First-principles data

| compound | system | functional | remark | result |
|---|---|---|---|---|
| Cmcm MgTi2O5(001) on P-3m1 HfS2(0001) | - | r2SCAN+rVV10 with HSE06 band edges | - | Ev(film) - Ev(substrate) 0.54 eV; Ec(film) - Ec(substrate) 3.15 eV |
| hexagonal Zn(0001) deposited on tetragonal Ca₂ZnN₂(001) | - | r2SCAN+rVV10 with HSE06 band edges | this method failed a lab check: a barrier's change between two metals on one substrate | n-SBH 0.78 eV; p-SBH 0.82 eV |
| C2/m Al2O3(100) on monolayer WSe2 | - | r2SCAN+rVV10 | an idealized interface; this method failed its lab check | inverse interfacial capacitance density including ionic relaxation 8.3 m²/F; added EOT (electronic + ionic response) 2.9 Å |
| MoNi₃ on an AlGaAs₂(110) substrate | - | r2SCAN with HSE06 band edges | this method failed its lab check | n-SBH 0.80 eV; p-SBH 0.94 eV |
| TaNi₂ on an AlGaAs₂(001) substrate | - | r2SCAN with HSE06 band edges | this method failed its lab check | n-SBH 0.94 eV; p-SBH 0.80 eV |
| tetragonal Cu₂CdSnS₄(001) covered by tetragonal MnAl(001) | - | r2SCAN+rVV10 | - | minimum interfacial distance 2.41 Å; interface dipole (ID) -1.05 eV |
| F-43m YPtSb(110) on F-43m CdS(110) | - | r2SCAN+rVV10 with HSE06 band edges | - | Ev(film) - Ev(substrate) 2.09 eV; Ec(film) - Ec(substrate) 0.63 eV |
| cubic CuI(100) deposited on cubic CdS(100), lattice match 2 | - | r2SCAN+rVV10 | not checked against measurements | Ev(film) - Ev(substrate) 2.08 eV; Ec(film) - Ec(substrate) 2.10 eV |
| Ti₃Sb on an α-Ga₂O₃(112̄0) substrate | - | r2SCAN | - | specific interface energy γi -4.38 J m-2 |
| cubic PdGa(100) covered by cubic ZrN(100) | - | r2SCAN+rVV10 | - | W_sep 1.86 J m-2; minimum interfacial distance 2.35 Å; work function of the film minus that of the substrate -2.39 eV |
| largely disordered Ir₃Pb deposited on a-Al₂O₃ | - | r2SCAN | a learned potential made the glass | Φm of the separated electrode 4.282 eV; rigid work of separation 0.874 J m-2 |
| tetragonal AgInS₂(101) covered by tetragonal YB₄(100) | - | r2SCAN+rVV10 | - | minimum interfacial distance 1.84 Å; interface dipole (ID) -1.23 eV |
| orthorhombic ScAlN₂(110) [wurtzite (10-10)] covered by monoclinic NbAs₂(201̄) | - | r2SCAN+rVV10 | - | minimum interfacial distance 1.94 Å; interface dipole (ID) 2.27 eV |
| Al₃Sc(111) bonded to HfGeO₄(001) (scheelite structure) | - | r2SCAN+rVV10 with HSE06 band edges | - | n-SBH 1.71 eV |
| monoclinic As₂Te₃(100) covered by tetragonal TiAl(110) | - | r2SCAN+rVV10 | this method failed a lab check: work of separation | W_sep 2.04 J m-2 |
| cubic Ta(110) covered by hexagonal PtSn(101̄0) | - | r2SCAN+rVV10 | - | W_sep 3.18 J m-2; minimum interfacial distance 2.69 Å; work function of the film minus that of the substrate -0.46 eV |
| I41/a NbO2(101) on Fm-3m NaH(100) | - | r2SCAN+rVV10 | - | W_sep 0.80 J m-2; minimum interfacial distance 1.90 Å; interface dipole (ID) 2.79 eV |
| In₀.₅Ga₀.₅As₀.₆₂₅Sb₀.₃₇₅/In₀.₁₂₅Al₀.₁₂₅Ga₀.₇₅Sb heterostructure, (001) orientation, at the in-plane lattice constant of GaSb | - | HSE06 + SOC | - | Ec(second layer) - Ec(first layer) 0.667 eV; Ev(first layer) - Ev(second layer) -0.249 eV; calculated energy gap of the first layer 0.216 eV; calculated energy gap of the second layer 0.634 eV |
| monoclinic Mg₃P₂O₈(011) covered by orthorhombic MgGeN₂(010) | - | r2SCAN+rVV10 | - | W_sep 0.84 J m-2; minimum interfacial distance 1.94 Å; interface dipole (ID) -0.63 eV |
| V₃Ir on an InAlAs₂(110) substrate | - | r2SCAN | - | specific interface energy γi 1.16 J m-2 |
| Cu(111) bonded to Re-ended ReB₂(0001) (rhenium diboride structure) | - | r2SCAN+rVV10 | - | W_sep 4.03 J m-2; work of adhesion Wad (at most 2γ_metal) 3.71 J m-2; contact angle 0 deg; interfacial separation 2.21 Å |
| Ru(0001) bonded to RuO₂(110) (rutile structure) | - | r2SCAN+rVV10 | - | W_sep 2.62 J m-2; work of adhesion Wad (at most 2γ_metal) 2.62 J m-2; contact angle 101 deg; interfacial separation 1.41 Å |
| Rh(001) bonded to Li₃PO₄(010) (lithiophosphate structure) | - | r2SCAN+rVV10 with HSE06 band edges | - | n-SBH 4.42 eV |
| β-Al0.75Ga1.25O3/β-Al0.25In0.25Ga1.5O3 on β-Ga2O3(−201) | - | a dielectric-dependent hybrid + SOC | - | Ec(second layer) - Ec(first layer) -0.457 eV; calculated energy gap of the first layer 5.731 eV; calculated energy gap of the second layer 5.051 eV |
| Pm-3m LuMg(100) on P63mc InN(10-10) | - | r2SCAN+rVV10 with HSE06 band edges | this method failed a lab check: a barrier's change between two metals on one substrate | n-SBH -1.15 eV; p-SBH 1.83 eV |
| P4/mmm NbRu(101) on I-42m Cu2HgSiTe4(001) | - | r2SCAN+rVV10 | this method failed a lab check: work of separation | W_sep 2.20 J m-2 |
| cubic NdCd(110) covered by hexagonal TaB₂(101̄1) | - | r2SCAN+rVV10 | - | W_sep 2.54 J m-2; minimum interfacial distance 2.48 Å; work function of the film minus that of the substrate 1.06 eV |
| Be in place of Ga at the interface of Pt(001) on GaN(0001) | 1.42×10¹⁴ per cm² | r2SCAN | a lone dopant may differ; an idealized interface; this method failed its lab check on Si and Ge | ΔφBn, doped minus clean interface 0.07 eV |
| monoclinic Y₂Si₂O₇(010) covered by cubic TiN(100) | - | r2SCAN+rVV10 | - | minimum interfacial distance 2.26 Å; interface dipole (ID) 0.76 eV |
| trigonal Te(101̄0) covered by rhombohedral PtTe(0001) | - | r2SCAN+rVV10 | - | minimum interfacial distance 3.31 Å; interface dipole (ID) 0.03 eV |
| cubic SiGe(110) covered by cubic SrPd₂(110) | - | r2SCAN+rVV10 | - | minimum interfacial distance 2.33 Å; interface dipole (ID) -1.10 eV |
| trigonal SrMg₂As₂(101̄1) deposited on orthorhombic InGaN₂(110) [wurtzite (10-10)] | - | r2SCAN+rVV10 with HSE06 band edges | - | Ev(film) - Ev(substrate) 0.82 eV; Ec(film) - Ec(substrate) 1.08 eV |